r2SCAN molecular dynamics run on Si0.5Ge0.5(100)-(2×1), with one H on each dimer atom, then modified (added HCl: 4.9 per nm²), recoil ejection of SiCl3 from the surface, kick along the outward normal to the group SiCl3 as a whole, which has 1 Si-Ge bond to the surface and whose Si lies 1.18 Å below the highest atom, 1.22 nm² cell at 0 K, one trajectory after a recoil of 3.918 eV finished: kinetic energy of the SiCl3 along the normal (at 22.79 fs) = 3.26 eV, kinetic energy of the SiCl3 along the normal (at 46.99 fs) = 2.32 eV, kinetic energy of the SiCl3 along the normal (at 77.79 fs) = 1.39 eV, kinetic energy of the SiCl3 along the normal (at 121.79 fs) = 0.56 eV, kinetic energy of the SiCl3 along the normal (at 200.99 fs) = 0.14 eV
r2SCAN molecular dynamics run on Si(111), with one H on each top Si atom, then modified (added HCl: 5.2 per nm²), recoil ejection of SiCl3 from the surface, kick along the outward normal to the group SiCl3 as a whole, which has 1 Si-Si bond to the surface and whose Si lies 1.72 Å below the highest atom, 1.15 nm² cell at 0 K, one trajectory after a recoil of 6.102 eV finished: kinetic energy of the SiCl3 along the normal (at 185.59 fs) = 0.56 eV